First-principles data

formula; symmetry; theory; mass per unit volume [g/cm³]; ΔE vs. competing phases [meV atom⁻¹]; E_coh [eV/atom]; DOS at the Fermi level [per eV per atom]
Fe7GaAl4; P-3m1, #164; r²SCAN; 6.27; 48; 4.33; 0.66